thermal atomic layer deposition of rhodium on Rh(111) with (EtCp)Rh(CHD) followed by CH₃CH₂I and then H₂, doses: 10 Pa for 2 s then 100 Pa for 10 s then 100 Pa for 10 s, with 5 s purges, chd: 1,3-cyclohexadiene by a mean-field microkinetic model on rev-vdW-DF2 (worse than guessing on published processes) (remark: this model missed its lab check; the model has no sink for the precursor's carbon, so any that stays limits growth; by-products leave only because the model's crowding weakens their binding; self-limited growth) -> net growth per cycle of rhodium at a deposition temperature of 300 °C 2.0 atoms/nm², net growth per cycle of rhodium at a deposition temperature of 400 °C 1.6 atoms/nm²